Within an optimally tuned hybrid (PBE-based), Ga2AgLiO4 [P-3m1, No. 164] is found to have a tuned share of exact exchange at short range of 27.5 % and a spread of the Wannier function that it's tuned on of 1.13 Å².
The (001) surface of Ti4NbOs [C2/m] was studied in r²SCAN, where its work function equals 3.59 eV.
ZnCo2F6 [P42/mnm] was studied in HSE, where its formation energy equals -2.52 eV per atom.
Ta4N5 [I4/m] (compare: mixture) was studied in GGA-PBEsol, where its volume in PBEsol equals 11.01 Å³ per atom and its formation energy in PBEsol equals -1.261 eV per atom.